First-principles data

orthorhombic Zr2TiPt3GeSi2 (Imm2), shear strain of +1.5% between the [010] and [001] directions | GGA-PBEsol | calculated smallest direct gap 1.425 eV
rhombohedral aluminum chloride (R-3), under 3 GPa | r2SCANh | calculated smallest direct gap 6.945 eV